Computed values

PBE predicts that a neutral Si vacancy (next to 2 Mo, 5 Si, 2 V and 1 W) in VWMo2Si8 (I-4m2) (24-atom cell) has a mean radial displacement of the defect's first coordination shell (positive outward) of -0.015 Å and a maximum host-atom displacement Δr_max of 0.101 Å. PBEsol gives a neutral O monovacancy (VO) in rutile GeO2 (24 atoms/cell) a mean radial displacement of the defect's first coordination shell (positive outward) of -0.052 Å and a maximum host-atom displacement Δr_max of 0.110 Å. PBEsol gives a neutral Si monovacancy (VSi) (site 3 of 3) in Ge2Si3 (P-1) (30 atoms/cell) a mean radial displacement of the defect's first coordination shell (positive outward) of -0.394 Å and a maximum host-atom displacement Δr_max of 0.636 Å. PBE gives a neutral Ni-on-Se antisite in Cs2Ni3Se4 (Fmmm) (36-atom cell) a mean radial displacement of the defect's first coordination shell (positive outward) of 0.119 Å and a maximum host-atom displacement Δr_max of 0.123 Å. PBE predicts that a neutral Ge monovacancy (VGe) (next to 4 Si) in Ge2Si (I-4m2) (30 atoms/cell) has a mean radial displacement of the defect's first coordination shell (positive outward) of -0.333 Å and a maximum host-atom displacement Δr_max of 0.336 Å. LDA predicts that a neutral Ge monovacancy (VGe) in Cu2ZnGeSe4 (I-4) (32 atoms/cell) has a mean radial displacement of the defect's first coordination shell (positive outward) of -0.177 Å and a maximum host-atom displacement Δr_max of 0.190 Å. PBEsol gives a neutral Pd vacancy in CoPdNi (P3m1) (27-atom cell) a mean radial displacement of the defect's first coordination shell (positive outward) of -0.032 Å and a maximum host-atom displacement Δr_max of 0.058 Å. PBEsol gives a neutral Ga-on-Sb antisite (GaSb) in Ga2PSb (P-4m2) (+1% biaxial strain in the (001) plane, 32-atom supercell) a mean radial displacement of the defect's first coordination shell (positive outward) of -0.141 Å and a maximum host-atom displacement Δr_max of 0.177 Å. PBE gives a neutral Pd monovacancy (VPd) (4-fold site) in SrPd2As2 (P4/nmm) (30 atoms/cell) a mean radial displacement of the defect's first coordination shell (positive outward) of 0.044 Å and a maximum host-atom displacement Δr_max of 0.092 Å. PBEsol gives a neutral Sc monovacancy (VSc) in ScGaAl2O6 (R3) (40 atoms/cell) a mean radial displacement of the defect's first coordination shell (positive outward) of 0.153 Å and a maximum host-atom displacement Δr_max of 0.200 Å. LDA gives a neutral P-on-As antisite (PAs) (site 2 of 3) in Al2AsP (P3m1) (48 atoms/cell) a mean radial displacement of the defect's first coordination shell (positive outward) of -0.055 Å and a maximum host-atom displacement Δr_max of 0.064 Å. r2SCAN predicts that a neutral Mg-on-Si antisite in MgIr2Si (Fm-3m) (32-atom cell) has a mean radial displacement of the defect's first coordination shell (positive outward) of 0.077 Å and a maximum host-atom displacement Δr_max of 0.077 Å. r2SCAN predicts that a neutral Na monovacancy (VNa) (4-fold site) in Na2CrO4 (Cmcm) (28 atoms/cell) (remark: doubtful) has a mean radial displacement of the defect's first coordination shell (positive outward) of 0.051 Å and a maximum host-atom displacement Δr_max of 0.136 Å. PBE gives a neutral Cd-on-Pt antisite in PtPdCd2 (C2/m) (36-atom cell) a mean radial displacement of the defect's first coordination shell (positive outward) of 0.025 Å and a maximum host-atom displacement Δr_max of 0.118 Å. PBE gives a neutral N vacancy (site 2 of 3) in Zr6CN3 (R3) (30-atom cell) a mean radial displacement of the defect's first coordination shell (positive outward) of 0.067 Å and a maximum host-atom displacement Δr_max of 0.078 Å. PBEsol gives a neutral Ga monovacancy (VGa) (site 1 of 2) in InGaAl2N4 (Cm) (32 atoms/cell) a mean radial displacement of the defect's first coordination shell (positive outward) of 0.184 Å and a maximum host-atom displacement Δr_max of 0.319 Å. r2SCAN predicts that a neutral O monovacancy (VO) (site 6 of 6) in MgZnGe4O10 (Amm2) (48 atoms/cell) has a mean radial displacement of the defect's first coordination shell (positive outward) of 0.064 Å and a maximum host-atom displacement Δr_max of 0.782 Å. r2SCAN gives a neutral Zr monovacancy (VZr) in HfZr2TiN4 (P4/mmm) (32 atoms/cell) a mean radial displacement of the defect's first coordination shell (positive outward) of 0.034 Å and a maximum host-atom displacement Δr_max of 0.112 Å. PBEsol gives a neutral Nb-on-Ta antisite in TaNbAl6 (Cmmm) (32-atom cell) a mean radial displacement of the defect's first coordination shell (positive outward) of 0.001 Å and a maximum host-atom displacement Δr_max of 0.004 Å. PBEsol predicts that a neutral Pd monovacancy (VPd) in BaPd2As2 (P2/m) (30 atoms/cell) has a mean radial displacement of the defect's first coordination shell (positive outward) of -0.025 Å and a maximum host-atom displacement Δr_max of 0.066 Å. PBE predicts that a neutral Si vacancy (VSi) (site 4 of 4) in Si (C2/m) (48 atoms/cell) has a mean radial displacement of the defect's first coordination shell (positive outward) of -0.525 Å and a maximum host-atom displacement Δr_max of 1.898 Å. PBE gives a neutral Hg vacancy in CdHgSSe (R3m) (28-atom cell) a mean radial displacement of the defect's first coordination shell (positive outward) of -0.076 Å and a maximum host-atom displacement Δr_max of 0.160 Å. LDA gives a neutral Al vacancy in Ga3AlN4 (Cmm2) (under +1% of biaxial strain in the (110) plane, 32-atom cell) a mean radial displacement of the defect's first coordination shell (positive outward) of 0.239 Å and a maximum host-atom displacement Δr_max of 0.256 Å. PBE gives a neutral In monovacancy (VIn) (site 2 of 2) in YScInN3 (Pmmm) (24 atoms/cell) a mean radial displacement of the defect's first coordination shell (positive outward) of 0.093 Å and a maximum host-atom displacement Δr_max of 0.116 Å. PBE gives a neutral Si vacancy (next to 2 Ir, 1 Mo, 2 Si and 4 Ti) in Ti2MoIrSi4 (Pm) (32-atom cell) a mean radial displacement of the defect's first coordination shell (positive outward) of -0.011 Å and a maximum host-atom displacement Δr_max of 0.167 Å. r2SCAN gives a neutral P-on-As antisite (PAs) (site 2 of 2) in Ga5PAs4 (Cm) (30 atoms/cell) a mean radial displacement of the defect's first coordination shell (positive outward) of -0.063 Å and a maximum host-atom displacement Δr_max of 0.066 Å. PBE predicts that a neutral Ta-on-Sc antisite (TaSc) in ScTaO4 (Cmmm) (24 atoms/cell) has a mean radial displacement of the defect's first coordination shell (positive outward) of -0.109 Å and a maximum host-atom displacement Δr_max of 0.136 Å. r2SCAN gives a neutral Te monovacancy (VTe) in PbSnSTe (R3m) (28 atoms/cell) a mean radial displacement of the defect's first coordination shell (positive outward) of -0.173 Å and a maximum host-atom displacement Δr_max of 0.726 Å. r2SCAN predicts that a neutral Sb monovacancy (VSb) (site 2 of 5) in In2Ga4AsSb5 (Pm) (24 atoms/cell) has a mean radial displacement of the defect's first coordination shell (positive outward) of -0.124 Å and a maximum host-atom displacement Δr_max of 0.545 Å. PBE predicts that a neutral Si monovacancy (VSi) (next to 4 Si and 8 Ti) in Ti4Si3Ge (Fmmm) (32 atoms/cell) has a mean radial displacement of the defect's first coordination shell (positive outward) of -0.020 Å and a maximum host-atom displacement Δr_max of 0.068 Å. PBE predicts that a neutral N vacancy (site 2 of 4) in YGaSc4N6 (P2/m) (24-atom cell) has a mean radial displacement of the defect's first coordination shell (positive outward) of 0.076 Å and a maximum host-atom displacement Δr_max of 0.178 Å. PBE gives a neutral O monovacancy (VO) (next to 1 Ta and 1 Ti) in Ba3TaTi2O9 (P-3m1) (30 atoms/cell) a mean radial displacement of the defect's first coordination shell (positive outward) of 0.120 Å and a maximum host-atom displacement Δr_max of 0.131 Å.